Relaxed structures from a DFT study of Hf(HN(CH3)2)CpN adsorbed on Hf/N-terminated HfN(100)

They can include metastable forms and reference structures, such as a clean host or a free molecule. Learned potentials proposed many of the starting structures, and made any amorphous part.

A slab (C7H12Hf61N62), relaxed in rev-vdW-DF2 with the first 60 atoms held:
142
Lattice="13.205 0 0 -6.2141 11.6514 0 0 0 25" pbc="T T F"
N 0.01 0 6
Hf 8.166 0.388 6
N 3.117 0.777 6
Hf 11.273 1.165 6
N 6.224 1.554 6
Hf 1.175 1.942 6
N 9.331 2.33 6
Hf 4.282 2.719 6
N -0.767 3.107 6
Hf 7.389 3.495 6
N 2.34 3.884 6
Hf 10.496 4.272 6
N 5.447 4.661 6
Hf 0.398 5.049 6
N 8.554 5.437 6
Hf 3.505 5.826 6
N -1.544 6.214 6
Hf 6.613 6.603 6
N 1.563 6.991 6
Hf -3.485 7.379 6
N 4.671 7.768 6
Hf -0.378 8.156 6
N 7.778 8.544 6
Hf 2.729 8.933 6
N -2.32 9.321 6
Hf 5.836 9.71 6
N 0.787 10.098 6
Hf -4.262 10.486 6
N 3.894 10.875 6
Hf -1.155 11.263 6
Hf 0.01 0 8.265
N 8.166 0.388 8.265
Hf 3.117 0.777 8.265
N 11.273 1.165 8.265
Hf 6.224 1.554 8.265
N 1.175 1.942 8.265
Hf 9.331 2.33 8.265
N 4.282 2.719 8.265
Hf -0.767 3.107 8.265
N 7.389 3.495 8.265
Hf 2.34 3.884 8.265
N 10.496 4.272 8.265
Hf 5.447 4.661 8.265
N 0.398 5.049 8.265
Hf 8.554 5.437 8.265
N 3.505 5.826 8.265
Hf -1.544 6.214 8.265
N 6.613 6.603 8.265
Hf 1.563 6.991 8.265
N -3.485 7.379 8.265
Hf 4.671 7.768 8.265
N -0.378 8.156 8.265
Hf 7.778 8.544 8.265
N 2.729 8.933 8.265
Hf -2.32 9.321 8.265
N 5.836 9.71 8.265
Hf 0.787 10.098 8.265
N -4.262 10.486 8.265
Hf 3.894 10.875 8.265
N -1.155 11.263 8.265
Hf 8.166 0.388 10.52
Hf 11.278 1.178 10.543
Hf 1.172 1.949 10.526
Hf 4.281 2.717 10.536
Hf 7.386 3.493 10.526
Hf 10.503 4.281 10.53
Hf 3.481 5.835 10.518
Hf 6.615 6.601 10.525
Hf -3.479 7.374 10.529
Hf -0.366 8.127 10.533
Hf 2.714 8.91 10.518
Hf 5.837 9.71 10.524
Hf -4.261 10.484 10.525
Hf -1.159 11.265 10.526
N 0.01 0.002 10.555
N 3.111 0.777 10.558
N 6.228 1.55 10.558
N 9.331 2.333 10.562
N -0.762 3.124 10.576
N 2.336 3.893 10.581
N 5.438 4.665 10.573
Hf 0.395 5.073 10.607
N 8.555 5.433 10.566
N -1.536 6.212 10.582
N 1.563 6.989 10.602
N 4.667 7.766 10.57
N 7.777 8.544 10.56
N -2.312 9.315 10.581
N 0.785 10.091 10.574
N 3.89 10.867 10.578
Hf 3.124 0.764 12.709
Hf 6.215 1.556 12.715
Hf 9.315 2.333 12.711
Hf 2.371 3.851 12.732
Hf 5.457 4.656 12.714
Hf 8.531 5.432 12.721
Hf 4.701 7.771 12.709
Hf 7.78 8.542 12.715
Hf -2.332 9.338 12.727
Hf 0.774 10.118 12.714
Hf 3.902 10.885 12.717
Hf -6.195 11.636 12.703
N 8.164 0.386 12.846
N 1.174 1.93 12.811
Hf -0.797 3.069 12.757
N 10.461 4.258 12.818
N 3.538 5.826 12.774
Hf -1.627 6.225 12.795
N -0.385 8.195 12.784
N 2.744 8.958 12.803
N 11.268 1.157 12.873
N 4.28 2.719 12.877
N 7.385 3.489 12.861
N 0.399 5.033 12.926
N 6.605 6.601 12.863
N -3.502 7.385 12.871
N 5.832 9.71 12.855
N -4.267 10.484 12.86
N -1.155 11.258 12.862
Hf 1.62 7.035 13.079
H -0.671 2.016 15.002
N 1.514 6.759 15.039
H 1.971 2.624 15.215
Hf 0.201 5.389 15.198
C -0.232 2.793 15.64
H -1.181 7.574 15.557
C 1.164 3.095 15.777
H -2.997 6.147 16.026
N -1.093 6.971 16.394
C -0.926 3.455 16.681
H 11.204 3.42 16.844
C -2.456 6.636 16.849
C 1.313 3.955 16.897
H 0.617 8.031 16.997
H -3.008 7.538 17.165
H 2.252 4.359 17.268
C -0.349 7.733 17.422
C 0.021 4.171 17.455
H -2.396 5.943 17.7
H -0.922 8.617 17.75
H -0.196 4.775 18.333
H -0.172 7.091 18.296

A slab (C7H12Hf61N62), relaxed in rev-vdW-DF2 with the first 60 atoms held:
142
Lattice="13.205 0 0 -6.2141 11.6514 0 0 0 25" pbc="T T F"
N 0.01 0 6
Hf 8.166 0.388 6
N 3.117 0.777 6
Hf 11.273 1.165 6
N 6.224 1.554 6
Hf 1.175 1.942 6
N 9.331 2.33 6
Hf 4.282 2.719 6
N -0.767 3.107 6
Hf 7.389 3.495 6
N 2.34 3.884 6
Hf 10.496 4.272 6
N 5.447 4.661 6
Hf 0.398 5.049 6
N 8.554 5.437 6
Hf 3.505 5.826 6
N -1.544 6.214 6
Hf 6.613 6.603 6
N 1.563 6.991 6
Hf -3.485 7.379 6
N 4.671 7.768 6
Hf -0.378 8.156 6
N 7.778 8.544 6
Hf 2.729 8.933 6
N -2.32 9.321 6
Hf 5.836 9.71 6
N 0.787 10.098 6
Hf -4.262 10.486 6
N 3.894 10.875 6
Hf -1.155 11.263 6
Hf 0.01 0 8.265
N 8.166 0.388 8.265
Hf 3.117 0.777 8.265
N 11.273 1.165 8.265
Hf 6.224 1.554 8.265
N 1.175 1.942 8.265
Hf 9.331 2.33 8.265
N 4.282 2.719 8.265
Hf -0.767 3.107 8.265
N 7.389 3.495 8.265
Hf 2.34 3.884 8.265
N 10.496 4.272 8.265
Hf 5.447 4.661 8.265
N 0.398 5.049 8.265
Hf 8.554 5.437 8.265
N 3.505 5.826 8.265
Hf -1.544 6.214 8.265
N 6.613 6.603 8.265
Hf 1.563 6.991 8.265
N -3.485 7.379 8.265
Hf 4.671 7.768 8.265
N -0.378 8.156 8.265
Hf 7.778 8.544 8.265
N 2.729 8.933 8.265
Hf -2.32 9.321 8.265
N 5.836 9.71 8.265
Hf 0.787 10.098 8.265
N -4.262 10.486 8.265
Hf 3.894 10.875 8.265
N -1.155 11.263 8.265
Hf 8.167 0.388 10.519
Hf 11.277 1.174 10.535
Hf 1.176 1.956 10.532
Hf 4.274 2.722 10.537
Hf 7.386 3.493 10.527
Hf 10.503 4.278 10.523
Hf 3.479 5.829 10.53
Hf 6.616 6.602 10.525
Hf -3.48 7.371 10.532
Hf -0.362 8.128 10.521
Hf 2.714 8.911 10.519
Hf 5.839 9.71 10.524
Hf -4.263 10.482 10.524
Hf -1.158 11.262 10.524
N 0.012 0.006 10.56
N 3.114 0.774 10.556
N 6.223 1.552 10.562
N 9.332 2.333 10.559
N -0.76 3.122 10.598
N 2.34 3.893 10.567
N 5.439 4.665 10.573
Hf 0.412 5.064 10.622
N 8.555 5.432 10.562
N -1.532 6.209 10.594
N 1.565 6.993 10.596
N 4.667 7.765 10.573
N 7.777 8.544 10.559
N -2.312 9.312 10.582
N 0.786 10.091 10.571
N 3.891 10.864 10.574
Hf 3.12 0.751 12.703
Hf 6.221 1.551 12.715
Hf 9.311 2.329 12.712
Hf 5.465 4.66 12.713
Hf 8.54 5.433 12.718
Hf 4.697 7.772 12.713
Hf 7.783 8.54 12.716
Hf -2.327 9.323 12.726
Hf 0.776 10.119 12.709
Hf 3.902 10.887 12.714
Hf -6.2 11.639 12.708
N 1.173 1.923 12.815
Hf -0.82 3.07 12.774
Hf 2.375 3.84 12.762
N 10.458 4.256 12.806
N 3.537 5.834 12.798
Hf -1.601 6.206 12.793
N -0.392 8.192 12.758
N 2.746 8.96 12.798
N 8.166 0.384 12.852
N 11.266 1.16 12.874
N 4.293 2.708 12.854
N 7.384 3.488 12.86
N 0.427 5.038 12.916
N 6.608 6.601 12.864
N -3.493 7.375 12.87
N 5.833 9.71 12.854
N -4.266 10.48 12.86
N -1.155 11.252 12.858
Hf 1.592 7.052 13.065
H 2.996 3.062 14.893
N 1.338 6.887 15.029
Hf 0.433 5.221 15.187
H 0.6 1.87 15.385
C 2.187 3.463 15.523
H -1.625 6.747 15.706
C 1.003 2.735 15.905
H 10.472 4.721 16.179
C 2.404 4.475 16.514
H 3.225 5.186 16.525
N -1.27 6.201 16.515
C -2.386 5.367 16.998
C 0.493 3.324 17.074
H -0.028 7.792 17.101
H 9.979 5.989 17.355
C 1.356 4.394 17.455
C -0.819 7.17 17.538
H -0.413 3.015 17.59
H -2.038 4.737 17.827
H -1.659 7.796 17.885
H 1.233 5.042 18.32
H -0.412 6.625 18.4

A slab (C7H12Hf61N62), relaxed in rev-vdW-DF2 with the first 60 atoms held:
142
Lattice="13.205 0 0 -6.2141 11.6514 0 0 0 25" pbc="T T F"
N 0.01 0 6
Hf 8.166 0.388 6
N 3.117 0.777 6
Hf 11.273 1.165 6
N 6.224 1.554 6
Hf 1.175 1.942 6
N 9.331 2.33 6
Hf 4.282 2.719 6
N -0.767 3.107 6
Hf 7.389 3.495 6
N 2.34 3.884 6
Hf 10.496 4.272 6
N 5.447 4.661 6
Hf 0.398 5.049 6
N 8.554 5.437 6
Hf 3.505 5.826 6
N -1.544 6.214 6
Hf 6.613 6.603 6
N 1.563 6.991 6
Hf -3.485 7.379 6
N 4.671 7.768 6
Hf -0.378 8.156 6
N 7.778 8.544 6
Hf 2.729 8.933 6
N -2.32 9.321 6
Hf 5.836 9.71 6
N 0.787 10.098 6
Hf -4.262 10.486 6
N 3.894 10.875 6
Hf -1.155 11.263 6
Hf 0.01 0 8.265
N 8.166 0.388 8.265
Hf 3.117 0.777 8.265
N 11.273 1.165 8.265
Hf 6.224 1.554 8.265
N 1.175 1.942 8.265
Hf 9.331 2.33 8.265
N 4.282 2.719 8.265
Hf -0.767 3.107 8.265
N 7.389 3.495 8.265
Hf 2.34 3.884 8.265
N 10.496 4.272 8.265
Hf 5.447 4.661 8.265
N 0.398 5.049 8.265
Hf 8.554 5.437 8.265
N 3.505 5.826 8.265
Hf -1.544 6.214 8.265
N 6.613 6.603 8.265
Hf 1.563 6.991 8.265
N -3.485 7.379 8.265
Hf 4.671 7.768 8.265
N -0.378 8.156 8.265
Hf 7.778 8.544 8.265
N 2.729 8.933 8.265
Hf -2.32 9.321 8.265
N 5.836 9.71 8.265
Hf 0.787 10.098 8.265
N -4.262 10.486 8.265
Hf 3.894 10.875 8.265
N -1.155 11.263 8.265
Hf 8.168 0.394 10.522
Hf 11.273 1.164 10.527
Hf 1.182 1.949 10.539
Hf 4.279 2.732 10.533
Hf 7.386 3.501 10.535
Hf 10.496 4.269 10.524
Hf 0.42 5.065 10.533
Hf 6.609 6.599 10.525
Hf -3.483 7.381 10.524
Hf -0.357 8.143 10.518
Hf 2.72 8.901 10.516
Hf 5.834 9.701 10.529
Hf -4.266 10.484 10.523
Hf -1.157 11.263 10.523
N 0.009 0.002 10.565
N 3.117 0.776 10.554
N 6.222 1.556 10.565
N 9.333 2.33 10.559
N -0.761 3.115 10.572
N 2.339 3.89 10.563
N 5.437 4.667 10.599
N 8.557 5.44 10.559
Hf 3.483 5.822 10.623
N -1.537 6.213 10.573
N 1.56 6.992 10.598
N 4.661 7.751 10.592
N 7.776 8.541 10.56
N -2.312 9.316 10.571
N 0.789 10.095 10.572
N 3.888 10.863 10.571
Hf 3.127 0.75 12.702
Hf 6.225 1.548 12.715
Hf 9.326 2.333 12.716
Hf -0.791 3.096 12.713
Hf 8.57 5.44 12.714
Hf -1.562 6.208 12.714
Hf 7.795 8.544 12.712
Hf -2.327 9.325 12.713
Hf 0.781 10.126 12.708
Hf 3.895 10.889 12.709
Hf -6.204 11.644 12.715
N 1.161 1.919 12.843
N 4.292 2.7 12.823
Hf 2.326 3.82 12.765
Hf 5.522 4.65 12.778
N 0.372 5.041 12.802
N 6.65 6.607 12.817
Hf 4.712 7.783 12.767
N -0.402 8.172 12.808
N 2.733 8.972 12.757
N 8.172 0.385 12.856
N 11.272 1.163 12.854
N 7.402 3.492 12.88
N 10.504 4.269 12.86
N 3.487 5.802 12.892
N -3.477 7.383 12.86
N 5.832 9.705 12.873
N -4.263 10.483 12.859
N -1.155 11.259 12.861
Hf 1.522 7.042 13.073
H 2.023 2.809 14.841
N 1.889 7.029 15.028
Hf 3.386 5.852 15.152
H 4.884 9.044 15.427
C 2.517 3.554 15.487
H 4.642 2.805 15.569
H 6.575 7.263 15.685
C 3.855 3.412 16.009
H 0.755 4.7 16.289
H 3.317 8.88 16.275
C 1.795 4.404 16.392
C 4.399 8.723 16.363
N 4.661 7.276 16.562
C 6.117 7.019 16.654
H 6.3 5.956 16.853
C 3.949 4.198 17.168
H 4.824 9.317 17.193
C 2.68 4.807 17.413
H 6.581 7.632 17.448
H 4.249 7.031 17.471
H 4.842 4.316 17.78
H 2.429 5.474 18.236

A slab (C7H12Hf61N62), relaxed in rev-vdW-DF2 with the first 60 atoms held:
142
Lattice="13.205 0 0 -6.2141 11.6514 0 0 0 25" pbc="T T F"
N 0.01 0 6
Hf 8.166 0.388 6
N 3.117 0.777 6
Hf 11.273 1.165 6
N 6.224 1.554 6
Hf 1.175 1.942 6
N 9.331 2.33 6
Hf 4.282 2.719 6
N -0.767 3.107 6
Hf 7.389 3.495 6
N 2.34 3.884 6
Hf 10.496 4.272 6
N 5.447 4.661 6
Hf 0.398 5.049 6
N 8.554 5.437 6
Hf 3.505 5.826 6
N -1.544 6.214 6
Hf 6.613 6.603 6
N 1.563 6.991 6
Hf -3.485 7.379 6
N 4.671 7.768 6
Hf -0.378 8.156 6
N 7.778 8.544 6
Hf 2.729 8.933 6
N -2.32 9.321 6
Hf 5.836 9.71 6
N 0.787 10.098 6
Hf -4.262 10.486 6
N 3.894 10.875 6
Hf -1.155 11.263 6
Hf 0.01 0 8.265
N 8.166 0.388 8.265
Hf 3.117 0.777 8.265
N 11.273 1.165 8.265
Hf 6.224 1.554 8.265
N 1.175 1.942 8.265
Hf 9.331 2.33 8.265
N 4.282 2.719 8.265
Hf -0.767 3.107 8.265
N 7.389 3.495 8.265
Hf 2.34 3.884 8.265
N 10.496 4.272 8.265
Hf 5.447 4.661 8.265
N 0.398 5.049 8.265
Hf 8.554 5.437 8.265
N 3.505 5.826 8.265
Hf -1.544 6.214 8.265
N 6.613 6.603 8.265
Hf 1.563 6.991 8.265
N -3.485 7.379 8.265
Hf 4.671 7.768 8.265
N -0.378 8.156 8.265
Hf 7.778 8.544 8.265
N 2.729 8.933 8.265
Hf -2.32 9.321 8.265
N 5.836 9.71 8.265
Hf 0.787 10.098 8.265
N -4.262 10.486 8.265
Hf 3.894 10.875 8.265
N -1.155 11.263 8.265
Hf 8.166 0.391 10.524
Hf 11.306 1.164 10.521
Hf 4.27 2.711 10.532
Hf 7.393 3.498 10.524
Hf 10.506 4.271 10.532
Hf 0.396 5.04 10.523
Hf 3.499 5.818 10.535
Hf 6.614 6.599 10.524
Hf -3.483 7.376 10.525
Hf -0.377 8.159 10.527
Hf 2.729 8.931 10.519
Hf 5.848 9.732 10.518
Hf -4.277 10.507 10.53
Hf -1.162 11.269 10.537
N 3.109 0.773 10.567
N 6.225 1.557 10.556
Hf 1.168 1.922 10.621
N 9.343 2.327 10.582
N -0.757 3.099 10.595
N 2.33 3.871 10.599
N 5.443 4.656 10.56
N 8.555 5.438 10.559
N -1.538 6.215 10.563
N 1.562 6.989 10.559
N 4.678 7.775 10.574
N 7.779 8.549 10.573
N -2.328 9.326 10.573
N 0.788 10.099 10.562
N 3.899 10.879 10.571
N -6.205 11.649 10.596
Hf 6.248 1.563 12.703
Hf 9.326 2.335 12.726
Hf 5.46 4.662 12.709
Hf 8.561 5.434 12.716
Hf -1.547 6.229 12.718
Hf 1.555 7.009 12.712
Hf 4.663 7.753 12.714
Hf 7.787 8.518 12.713
Hf -2.312 9.305 12.713
Hf 0.787 10.102 12.715
Hf 3.87 10.873 12.709
Hf 3.172 0.767 12.762
N 11.235 1.16 12.758
N 4.298 2.73 12.817
Hf -0.786 3.161 12.795
Hf 2.347 3.947 12.774
N 0.394 5.089 12.805
N 5.819 9.681 12.798
N -4.255 10.454 12.797
N 8.175 0.393 12.859
N 1.198 1.921 12.917
N 7.393 3.501 12.86
N 10.496 4.281 12.87
N 3.506 5.834 12.874
N 6.611 6.604 12.854
N -3.486 7.384 12.864
N -0.375 8.164 12.86
N 2.733 8.935 12.852
N -1.141 11.258 12.854
Hf 6.96 11.596 13.062
H 4.152 0.583 14.889
N -0.005 0.241 15.026
Hf 1.039 1.824 15.188
H 4.067 3.253 15.403
C 3.414 1.1 15.521
H -1.272 2.927 15.704
C 3.495 2.485 15.916
H 0 4.843 16.223
C 2.622 0.422 16.505
N -0.632 2.854 16.518
H -3.831 11.014 16.504
C -0.42 4.221 17.027
H 11.737 1.004 17.064
C 2.732 2.645 17.084
H -1.365 4.669 17.381
C 2.196 1.376 17.453
C 11.918 1.985 17.52
H 2.573 3.586 17.607
H 10.971 2.432 17.87
H 0.29 4.192 17.865
H 1.563 1.17 18.313
H -0.621 1.86 18.384
